Simulation summary

Within LDA, polar orthorhombic (Pca21) Hf0.75Zr0.25O2 with Sc on 12.5% of the cation sites and compensating vacancies on 3.12% of the O sites (stress-free, one quasi-random Hf21Zr7Sc4O62 cell, uniform polarization reversal with oxygen crossing the cation planes, through Pbcm) (remark: not checked against measurements) is found to have a switching barrier E_b of 186.1 meV per formula unit, a ΔE(reversed − initial), same dopant site occupancy of 17.0 meV per formula unit and a spontaneous polarisation along c, taken as half the switched charge of 75.8 μC/cm².